{"compound": "rhodium interstitial in amorphous ZrO2", "system": "charge: +1, configurational average over supercells", "method": "r²SCAN+rVV10 on r²SCAN geometries", "remark": "not checked against measurements; a learned potential made the glass; an electronic state is unsure; a lower path may be missing", "barrier to migrate 10 Å from its lowest site [eV]": 2.70}
{"compound": "EtOH adsorbed on bare zinc-blende ZnS(110)", "system": "molecular adsorption, coverage 0.82 nm⁻²", "method": "rev-vdW-DF2//r²SCAN+rVV10", "remark": "the same calculation in r2SCAN+rVV10 missed its lab check", "adsorption energy (negative if bound) [eV]": -0.94}
{"compound": "amorphous Si2N2O terminated with 1.7 NH2, 3.4 OH and 3.4 NH per nm²", "system": "O atom (bonded to Si of the surface) of reacted O2 (split into O (on N) and O (on Si)), adsorbed at an areal density of 0.85/nm²", "method": "r²SCAN ΔSCF on r²SCAN+rVV10 geometries", "remark": "its lab check passed, but had no case like this; one small patch, and a learned potential made the glass; the surface is metastable, as it has a lower form; other products may be lower; less sure, as electrons probably drifted into a level that the hole pulls down", "core-level O 1s binding energy (from the vacuum level of the adsorbate-free surface, calibrated to one measured line) [eV]": 534.58, "core-level O 1s binding-energy shift (relative to the substrate's own line) [eV]": -1.77, "final-state (screening) part of the O 1s shift (relative to the substrate's own line) [eV]": -1.53}
{"compound": "otherwise hydrogen-covered AlN(0001) surface", "system": "reaction OH* + H* → O* + H2(g) (elimination from an adsorbed fragment; the group's H leaves with the other site's H, and its O atom bonds to that site) at two neighbouring top atoms (Al-OH and Al-H), H adatoms at 0.75 per surface atom, 1.00 nm² cell", "method": "transition-state theory on r²SCAN+rVV10", "remark": "not checked against measurements; the surface rearranged as it relaxed", "log10 of the rate constant of crossing the barrier in s⁻¹ (from the start of the path, 1100 °C)": 10.4, "log10 of the rate constant of crossing the barrier in s⁻¹ (from the start of the path, 1350 °C)": 10.8, "log10 of the rate constant of crossing the barrier in s⁻¹ (from the start of the path, 1600 °C)": 11.1}